Computed values

| formula | space group | case | method | remark | average electron effective mass [mₑ] |
|---|---|---|---|---|---|
| Ba3Sc2Cu2O5S2 | I4/mmm | -1% biaxial strain in the (110) plane | DFT-PBEsol | - | 0.46 |
| Rb2TaSBr5 | I4mm, tetragonal | - | TPSS | doubtful | 1.37 |
| lithium aluminum disulfide | R3m, rhombohedral | - | DFT-r2SCAN | - | 0.38 |
| CaInAlSe4 (calcium indium aluminum selenide) | I-4, tetragonal | -1% biaxial strain in the (100) plane | GLLB-SC | - | 0.34 |
| SrYF5 (strontium yttrium fluoride) | Immm, orthorhombic | - | DFT-PBEsol | - | 0.62 |
| 3R-Lu2CCl2 | - | +2% uniaxial strain along [1-100] | DFT-r2SCAN | doubtful | 0.50 |
| Cs2CdPbO4 (cesium cadmium lead oxide) | P-1, triclinic | - | DFT-PBEsol | - | 0.33 |
| MgCd3TeSe3 | R3m, rhombohedral | - | DFT-PBEsol | - | 0.09 |
| Sr2Al3GaSe8 | Pm | on the lattice of Ba2Al3GaSe8 | N12 | - | 0.23 |
| ScAgSe2 (scandium silver selenide) | P-3m1, trigonal | +0.75% biaxial strain in the (10-10) plane | AM05 | doubtful | 0.43 |
| CaTl2MoWO8 | R3m | - | DFT-r2SCAN | - | 2.08 |
| MgCd4Zn3S8 (magnesium cadmium zinc sulfide) | P3m1, trigonal | +1.6% uniaxial strain along [0001] | GLLB-SC | - | 0.21 |